Simulation summary

Al$_2$InPAs$_2$ (No. 119), -3% axial strain along [110] at fixed cross-section
functional: TM
theoretical minimum direct band gap: 1.385 eV